DFT results

r²SCAN gives V_O near the SiO₂/relaxed Si₀.₂₅Ge₀.₇₅(001) interface (0.0 Å from interface 1 in a-SiO₂, coordinated by 2 Si) (remark: one site in one model; one charge is only metastable; the same calculation in HSE06 missed its lab check) a defect transition level (0/-1) above EV of Si₀.₂₅Ge₀.₇₅ of 3.03 eV, a defect transition level (0/-2) above EV of Si₀.₂₅Ge₀.₇₅ of 1.94 eV and a defect transition level (-1/-2) above EV of Si₀.₂₅Ge₀.₇₅ of 0.86 eV.